Formula, Space group, System, Method, Remark, Result
alpha-Al2O3, R-3c, "P on O's site, net spin 0 μB at charge +5 and 1 μB at charge +4", HISS, it has rearranged away from the named sites; an unsure charge correction, generalised configuration coordinate offset ΔQ between the +5 and +4 charge states 1.54 amu^½ Å; maximum ionic displacement between the +5 and +4 charge states 0.15 Å
amorphous TiO₂ with 4.1 OH/nm², -, "reaction O-H* + MoO2Cl2 → O-MoO2Cl* + HCl at a full inhibitor layer of trimethoxy(propyl)silane (bound by Si(nPr)(OMe)3 + H* → SiC5H13O2* + CH4O; 2.0 per nm²), surface cell area 1.46 nm²", optB88-vdW//r2SCAN+rVV10, not checked against measurements; one patch of a glass that a learned potential made, energy of the separated products relative to the separated reactants -0.38 eV
an isolated pair of neutral Tc and Ta atoms, -, "lowest electronic state found, relative to the separate atoms", scalar-relativistic ωB97M-V, not checked against measurements, pair interaction energy at an interatomic distance of 0.35 Å 10470.4 eV; pair interaction energy at an interatomic distance of 0.4 Å 7165.0 eV; pair interaction energy at an interatomic distance of 0.45 Å 5003.4 eV; pair interaction energy at an interatomic distance of 0.5 Å 3512.6 eV; pair interaction energy at an interatomic distance of 0.6 Å 1852.5 eV; pair interaction energy at an interatomic distance of 0.7 Å 1051.1 eV
6-atom iron nucleus on the clean TiN(100) surface, -, lowest in energy among the heaped or upright isomers, r2SCAN+rVV10, -, "shortest Fe-Fe bond length in the cluster 2.33 Å; minimum distance to surface N atoms 1.89 Å; Bader charge transfer from the cluster to the support (positive when the cluster loses electrons) 0.15 e; total Hirshfeld spin moment of the cluster 18.1 Bohr magnetons; E_adh, frozen free-cluster reference (positive = bound) 8.30 eV"
gas-phase reaction Cu(NEt2) → Cu + NEt2, -, -, PBE0-D3(BJ), not checked against measurements, DH_298 (bond dissociation enthalpy) 177.8 kJ/mol; reaction entropy at a temperature of 298 K and a pressure of 1 bar 130 J/(mol K)
gas-phase dissociation SnMe3(tBu) → SnMe3 + tBu, -, -, r2SCAN-D4//ωB97X-D3(BJ), not checked against measurements, bond dissociation energy (BDE) at 0 K 2.22 eV
free-standing (011) slab of monoclinic (P21/c) ZrO₂ with 8 cation layers, -, "both in-plane lattice parameters strained by -3%, bare faces", r2SCAN+rVV10, not checked against measurements, "mean cation q_Bader (cation layer 1 from the surface, two-face average) 2.58 e; mean cation q_Bader (cation layer 2 from the surface, two-face average) 2.63 e; mean cation q_Bader (cation layer 3 from the surface, two-face average) 2.67 e; mean cation q_Bader (cation layer 4 from the surface, two-face average) 2.66 e"
Cl dissociation step SiCl₂N(C(CH₃)(NCH(CH₃)₂))(CH(CH₃)₂)(ad) → SiClN(C(CH₃)(NCH(CH₃)₂))(CH(CH₃)₂)(ad) + Cl(ad) on the Co/Si-terminated CoSi(100) slab, -, -, optB88-vdW//rev-vdW-DF2, the same calculation in rev-vdW-DF2 missed its lab check, "ETS − EIS, with the adsorbed reactant as initial state 0.47 eV"